Computed values

We ran PET-OMat-S (machine-learned potential) on potassium dichloroargentate(I) in R-3m and found that its V/N is 39.3 Å^3/atom. We ran PBEsol on Pt5Au in P4/mmm (external pressure of 5 GPa) and found that its V/N is 15.1 Å^3/atom. We ran PET-MAD-S 1.6 (machine-learned potential) on LuScZnIn in I4/mmm (remark: without LO-TO splitting) and found that its ω_max(Γ) is 189 cm^-1. When FrAgCuPo2 in I-4m2 is calculated with PBEsol, the computed band gap Eg is 0.00 eV. When PtRh2Zn in Cmmm is calculated with HSE12, the lowest q = 0 optical phonon frequency ν_opt (minus sign if imaginary) is 82.31 cm^-1. We ran PBEsol on CGe2Si5 in I-42m ([110]–[001] shear strain: +0.75%) and found that its lowest q = 0 optical phonon frequency ν_opt (minus sign if imaginary) is 136.2 cm^-1. When Ti2Mn3Fe in R-3m is calculated with PBEsol, the V/N is 12.2 Å^3/atom. We ran PET-OMat-S (machine-learned potential) on Ba2CoAuN in P4/mmm (external pressure of 4.5 GPa) (remark: without LO-TO splitting) and found that its ω_max(Γ) is 791 cm^-1. When chalcopyrite copper aluminium disulphide is calculated with LDA, the lowest q = 0 optical phonon frequency ν_opt (minus sign if imaginary) is 84.11 cm^-1. We ran HSE06 on NaInSTe in Cc and found that its formation energy is -0.85 eV/atom. We ran GW (G0W0 from HSE06) on Mg3Ga2O6 in R3m and found that its computed min. direct gap is 5.192 eV. We ran SevenNet-l3i5 (machine-learned potential) on indium orthophosphate in Cmmm and found that its lowest q = 0 optical phonon frequency ν_opt (minus sign if imaginary) is -107.3 cm^-1. When MoZn2Al in P4/mmm is calculated with HISS, the lowest q = 0 optical phonon frequency ν_opt (minus sign if imaginary) is 175.6 cm^-1. We ran rev-vdW-DF2 on B1 strontium monoxide (-1.6% uniaxial strain parallel to [111]) and found that its computed band gap Eg is 3.33 eV. Measurements on unstrained SrO (Fm-3m) find a band gap of 5.8 eV. When V2C in R-3m is calculated with PBEsol+DMFT, the highest long-lived on-site d-electron moment in the paramagnetic (PM) phase is 0.169 Bohr magnetons, the highest instantaneous on-site magnetic moment of the d electrons is 1.808 Bohr magnetons and the quasiparticle mass enhancement is 1.236. We ran r2SCAN on SrNiSi3 in Fmm2 and found that its lattice parameter a is 5.890 Å, its cell parameter along the b axis is 5.903 Å, its cell length c is 9.788 Å, its mass per unit volume is 4.500 g/cm3, its mean nearest-neighbor separation is 2.488 Å and its average bond length from Si to its 4 closest atoms is 2.469 Å. When LaO2 in I41/amd is calculated with r2SCAN, the V/N is 20.7 Å^3/atom. When NbIrCo2 in P4/mmm (+0.8% (110) biaxial strain) is calculated with r2SCAN (remark: without LO-TO splitting), the ω_max(Γ) is 233 cm^-1. We ran DD-RSH-CAM on wolframite indium orthoniobate (external pressure of 2 GPa) and found that its computed band gap Eg is 6.08 eV. We ran PBEsol on Ba3CaRu2O9 in P-3m1 and found that its N(E) within ~0.4 eV of EF is 0.599 states/eV per atom. When RuAu5 in Cmmm is calculated with HSE06 (remark: doubtful: the cell isn't fully relaxed), the lowest q = 0 optical phonon frequency ν_opt (minus sign if imaginary) is 64.34 cm^-1. We ran r2SCAN on ScNb3Zr2 in P-62m and found that its formation energy is 0.23 eV/atom. When SiCl3 in R-3 is calculated with PET-OMAD-S+D3(BJ) (machine-learned potential) (remark: without LO-TO splitting), the ω_max(Γ) is 613 cm^-1. We ran HSE06 on Mn2PtPd in P4/mmm (remark: not the ground state; without LO-TO splitting) and found that its ω_max(Γ) is 233 cm^-1. When Nb3VAu4Al4 in C2/m is calculated with r2SCAN, the N(E) within ~0.4 eV of EF is 0.628 states/eV per atom, the spin polarisation of the electronic states near the Fermi level is 0.56 %, the maximum zone-centre phonon frequency ω_max of the modelled cell is 336.3 cm^-1, the maximum local spin moment is 2.418 Bohr magnetons and the alloy formation enthalpy from the P63/mmc parent compounds NbAuAl and VAuAl is 0.894 meV atom⁻¹. We ran optB88-vdW on Ti3Cu2 in I4/mmm (external pressure of 4 GPa) and found that its V/N is 14.5 Å^3/atom. We ran HSE06 on Cs2Mg2Si2O7 in P-31m (remark: without LO-TO splitting) and found that its ω_max(Γ) is 869 cm^-1. We ran rVV10 on 1T-stannic selenide (+4.5% axial strain along [11-20] at fixed cross-section) (remark: without LO-TO splitting) and found that its ω_max(Γ) is 211 cm^-1. We ran rVV10 on TiAl2 in P21/m and found that its N(E) within ~0.2 eV of EF is 0.745 states/eV per atom. When Nb2InB2 in Cmmm is calculated with r²SCAN-L, the V/N is 13.9 Å^3/atom. We ran r2SCAN on BaCdF4 in Cmcm and found that its V/N is 18.1 Å^3/atom. We ran HSE06 on HgZn4Te5 in Imm2 and found that its computed band gap Eg is 1.60 eV.